DFT results

r2SCAN predicts that GeSnTe2 (space group P4/mmm) has an average volume per atom of 29.5 Å³/atom.
BLYP predicts that Ag2Nb (space group P6/mmm) has an average volume per atom of 18.4 Å³/atom.